chalcopyrite GaAgTe2 by r2SCAN+rVV10 -> ΔE_rxn for Te(s) release 0.37 eV per Te atom, weight loss as tellurium in the first decomposition step 29.5 %
GaTlTe2 (I4/mcm) by r2SCAN+rVV10 -> ΔE_rxn for Te(s) release 0.84 eV per Te atom, weight loss as tellurium in the first decomposition step 36.2 %